## orthorhombic Br5Cs3Hg (space group Pnma)
r²SCAN+rVV10 results
n(Cs 5p) per atom summed over filled states: 6.0
cesium 5p band centre (filled states only, valence band top at zero): -6.72 eV
n(Hg 5d) per atom summed over filled states: 10
mercury 5d band centre (filled states only, valence band top at zero): -5.67 eV
n(Br 4p) per atom summed over filled states: 5.7
bromine 4p band centre (filled states only, valence band top at zero): -1.04 eV

## La3PdAg (space group P-1)
r2SCAN meta-GGA results
n(Ag 4d) per atom summed over filled states: 9.7
occupied Ag 4d band center relative to the Fermi level: -4.95 eV

## orthorhombic MnPuSe3Tl (space group Cmcm)
r²SCAN+rVV10 results
n(Pu 5f) per atom summed over filled states: 5.3
plutonium 5f band centre (filled states only, valence band top at zero): -0.73 eV
n(Se 4p) per atom summed over filled states: 4.6
selenium 4p band centre (filled states only, valence band top at zero): -2.79 eV

## hexagonal Al3FeSc3Si2 (space group P-62m)
r2SCAN meta-GGA results
n(Sc 3d) per atom summed over filled states: 1.9
occupied Sc 3d band center relative to the Fermi level: -2.12 eV
n(Fe 3d) per atom summed over filled states: 7.0
occupied Fe 3d band center relative to the Fermi level: -1.77 eV
n(Al 3p) per atom summed over filled states: 2.4
occupied Al 3p band center relative to the Fermi level: -3.60 eV

## A15 V3Ir (space group Pm-3n)
r2SCAN meta-GGA results
n(V 3d) per atom summed over filled states: 3.9
occupied V 3d band center relative to the Fermi level: -2.00 eV
n(Ir 5d) per atom summed over filled states: 7.8
occupied Ir 5d band center relative to the Fermi level: -4.07 eV

## orthorhombic NbO4RbTl2 (space group Pmn21)
r²SCAN+rVV10 results
n(Rb 4p) per atom summed over filled states: 5.9
rubidium 4p band centre (filled states only, valence band top at zero): -9.83 eV
n(Tl 6s) per atom summed over filled states: 1.7
thallium 6s band centre (filled states only, valence band top at zero): -3.75 eV
n(Tl 6p) per atom summed over filled states: 0.7
thallium 6p band centre (filled states only, valence band top at zero): -2.79 eV

## Sr2Ir4SnGe3 (space group P-4m2)
r2SCAN meta-GGA results
n(Ge 4s) per atom summed over filled states: 1.5
occupied Ge 4s band center relative to the Fermi level: -9.39 eV
n(Ge 4p) per atom summed over filled states: 2.9
occupied Ge 4p band center relative to the Fermi level: -3.98 eV

## tetragonal SrS2 (strontium disulfide) (space group I4/mcm)
r2SCAN meta-GGA results
n(S 3p) per atom summed over filled states: 4.8
sulfur 3p band centre (filled states only, valence band top at zero): -3.22 eV

## cubic Ni6Sc3Zn2 (space group Im-3m)
r2SCAN meta-GGA results
n(Sc 3d) per atom summed over filled states: 1.9
occupied Sc 3d band center relative to the Fermi level: -2.22 eV
n(Ni 3d) per atom summed over filled states: 8.9
occupied Ni 3d band center relative to the Fermi level: -2.06 eV
n(Zn 3d) per atom summed over filled states: 9.9
occupied Zn 3d band center relative to the Fermi level: -7.41 eV

## rhombohedral ordered MgGa0.5Al1.5 (space group R-3m)
r2SCAN meta-GGA results
n(Ga 4s) per atom summed over filled states: 1.2
occupied Ga 4s band center relative to the Fermi level: -6.32 eV
n(Ga 4p) per atom summed over filled states: 2.6
occupied Ga 4p band center relative to the Fermi level: -3.86 eV
n(Al 3p) per atom summed over filled states: 2.5
occupied Al 3p band center relative to the Fermi level: -3.91 eV

## trigonal Br6CsGeY (space group P312)
r²SCAN+rVV10 results
n(Cs 5p) per atom summed over filled states: 6.0
cesium 5p band centre (filled states only, valence band top at zero): -7.12 eV
n(Y 4d) per atom summed over filled states: 1.7
n(Ge 4s) per atom summed over filled states: 2.0
germanium 4s band centre (filled states only, valence band top at zero): -5.69 eV
n(Ge 4p) per atom summed over filled states: 1.6

## orthorhombic GeIrYb (space group Pnma)
r2SCAN meta-GGA results
n(Yb 5d) per atom summed over filled states: 2.0
occupied Yb 5d band center relative to the Fermi level: -3.63 eV
n(Yb 4f) per atom summed over filled states: 13.5
occupied Yb 4f band center relative to the Fermi level: -0.76 eV
n(Ir 5d) per atom summed over filled states: 8.0
occupied Ir 5d band center relative to the Fermi level: -2.79 eV

## YNiP2 (space group I-4m2)
r2SCAN meta-GGA results
n(Y 4d) per atom summed over filled states: 2.2
n(Ni 3d) per atom summed over filled states: 8.8
occupied Ni 3d band center relative to the Fermi level: -2.45 eV
n(P 3p) per atom summed over filled states: 3.7
occupied P 3p band center relative to the Fermi level: -3.93 eV

## trigonal BaBr6CdPb (space group P-31c)
r²SCAN+rVV10 results
n(Ba 5p) per atom summed over filled states: 6.0
barium 5p band centre (filled states only, valence band top at zero): -11.60 eV
n(Pb 6s) per atom summed over filled states: 2.0
lead 6s band centre (filled states only, valence band top at zero): -6.04 eV
n(Pb 6p) per atom summed over filled states: 1.4
n(Cd 4d) per atom summed over filled states: 10

## tetragonal In5LaRu (space group P4/mmm)
r2SCAN meta-GGA results
n(La 5d) per atom summed over filled states: 2.5
occupied La 5d band center relative to the Fermi level: -2.18 eV
n(La 4f) per atom summed over filled states: 0.1
occupied La 4f band center relative to the Fermi level: -1.25 eV
n(Ru 4d) per atom summed over filled states: 7.6
occupied Ru 4d band center relative to the Fermi level: -1.70 eV

## La4RuSb (space group P21/m)
r2SCAN meta-GGA results
n(Sb 5s) per atom summed over filled states: 1.5
occupied Sb 5s band center relative to the Fermi level: -9.33 eV
n(Sb 5p) per atom summed over filled states: 3.7
occupied Sb 5p band center relative to the Fermi level: -2.62 eV